Cr on the Ga site at the 180° domain boundary on the (213̄0) plane in wurtzite GaN, stepped IDB* (a kink each 2½ cells), propagating through movement of those kinks, net defect charge 0, one defect in each 87 Å² of wall
functional: r2SCAN+rVV10
remark: not checked against measurements
trapping energy of the defect at the domain wall, positive if attractive: 0.285 eV
absolute domain-to-domain energy difference of the defect: 0.002 eV

substitutional Gd on the Hf site with a paired O vacancy at the 180° domain boundary on the (100) plane in polar Pca2₁ HfO₂, reversed-tetragonal wall with registered polar layers, Q = +1, defect parts at (0, 0, 0) and (0.25, -0.25, 0.25) in the non-polar parent's cell, O on a 3-fold site, one defect per 51 Å² of domain wall
functional: LDA on r2SCAN+rVV10 geometries
remark: not checked against measurements; the wall slides freely from some places; uncorrected for its images' field, which can attract the wall
trapping energy of the defect at the domain wall, positive if attractive: 1.278 eV

Ba in place of Pb at the head-to-tail 90° domain wall on (101) in tetragonal PbTiO3, charge 0, defect at (0, 0, 0) of the non-polar parent's cell, one defect per 89 Å² of wall
functional: r2SCAN+rVV10
remark: not checked against measurements
trapping energy of the defect at the domain wall, positive if attractive: 0.081 eV
absolute domain-to-domain energy difference of the defect: 0.000 eV

substitutional La on the Zr site with a paired O vacancy at the 180° domain boundary on the (100) plane in polar Pca2₁ ZrO₂, reversed-tetragonal wall with registered polar layers, Q = +1, defect parts at (0, 0, 0) and (-0.25, -0.25, 0.25) in the non-polar parent's cell, O on a 3-fold site, one defect per 51 Å² of domain wall
functional: r2SCAN+rVV10
remark: not checked against measurements; a lower state, in which the wall leaves or distant rows reverse, isn't counted; the wall slides freely from some places; the wall is held partway through a step, so it depends on the defects' spacing; uncorrected for its images' field, which can attract the wall
trapping energy of the defect at the domain wall, positive if attractive: 0.989 eV

Sc on the Ga site at the 180° domain boundary on the (112̄0) plane in wurtzite GaN, one defect of charge 0 per 114 Å² of armchair inversion boundary
functional: r2SCAN on r2SCAN+rVV10 geometries
remark: not checked against measurements
trapping energy of the defect at the domain wall, positive if attractive: 0.112 eV
absolute domain-to-domain energy difference of the defect: 0.000 eV

Sc in place of Zr at the 180° domain wall on (010) in polar orthorhombic (Pca21) ZrO2, with the tetragonal pattern reversed and the polar layers in register, which is locally Pbca, charge -1, defect at (0, 0, 0) of the non-polar parent's cell, one defect per 54 Å² of wall
functional: PBEsol on r2SCAN+rVV10 geometries
remark: not checked against measurements; uncorrected for its images' field, which can attract the wall
trapping energy of the defect at the domain wall, positive if attractive: 0.017 eV
absolute domain-to-domain energy difference of the defect: 0.001 eV

Ti on the Ga site at the 180° domain boundary on the (213̄0) plane in wurtzite GaN, stepped IDB* (a kink each 2½ cells), propagating through movement of those kinks, net defect charge +1, one defect in each 87 Å² of wall
functional: r2SCAN on r2SCAN+rVV10 geometries
remark: not checked against measurements; uncorrected for its images' field, which can attract the wall
trapping energy of the defect at the domain wall, positive if attractive: 0.181 eV
absolute domain-to-domain energy difference of the defect: 0.000 eV

Cd on the Zn site at the 180° domain boundary on the (213̄0) plane in wurtzite ZnO, stepped IDB* (a kink each 2½ cells), propagating through movement of those kinks, net defect charge 0, one defect in each 89 Å² of wall
functional: HSE06 on r2SCAN+rVV10 geometries
remark: not checked against measurements
trapping energy of the defect at the domain wall, positive if attractive: 0.010 eV
absolute domain-to-domain energy difference of the defect: 0.001 eV

missing O atom at the (010) 180° domain wall of ferroelectric orthorhombic HfO₂ (space group Pca2₁), same tetragonal distortion in both domains, no polar-layer offset, q = +1, defect at nonpolar parent coordinates (0.25, 0.25, 0.25), 4-coordinate O site, 53 Å² of DW per defect
functional: LDA on r2SCAN+rVV10 geometries
remark: not checked against measurements; uncorrected for its images' field, which can attract the wall
trapping energy of the defect at the domain wall, positive if attractive: 0.468 eV
absolute domain-to-domain energy difference of the defect: 0.000 eV

substitutional Al_Zr defect at the (100) 180° domain wall of Pca2_1 ZrO₂, same tetragonal distortion in both domains, no polar-layer offset, q = -1, defect at nonpolar parent coordinates (0, 0, 0), 51 Å² of DW per defect
functional: HSE06 on r2SCAN+rVV10 geometries
remark: not checked against measurements; the fixed cell favours places midway through a step; the wall is held partway through a step, so it depends on the defects' spacing; uncorrected for its images' field, which can attract the wall
trapping energy of the defect at the domain wall, positive if attractive: 0.096 eV

missing O atom at the (010) 180° domain wall of ferroelectric orthorhombic ZrO₂ (space group Pca2₁), same tetragonal distortion in both domains, no polar-layer offset, q = 0, defect at nonpolar parent coordinates (0.25, 0.25, 0.25), 4-coordinate O site, 54 Å² of DW per defect
functional: PBEsol on r2SCAN+rVV10 geometries
remark: not checked against measurements
trapping energy of the defect at the domain wall, positive if attractive: -0.019 eV
absolute domain-to-domain energy difference of the defect: 0.001 eV

Fe_Ti substitutional defect at the 180° DW on (110) in tetragonal PbTiO₃, a and b locked to those of SrTiO₃, defect with q = -1 at (0.5, 0.5, 0.5) (non-polar parent cell, fractional), A_wall = 91 Å² per defect
functional: r2SCAN+rVV10
remark: not checked against measurements; uncorrected for its images' field, which can attract the wall
trapping energy of the defect at the domain wall, positive if attractive: 0.026 eV
absolute domain-to-domain energy difference of the defect: 0.000 eV